First-principles data

MgCd2ZnSe4 (magnesium cadmium zinc selenide) (space group I-4, No. 82), +2.4% biaxial strain in the (001) plane
functional: DFT (PBE)
CBM effective mass: 0.10 m0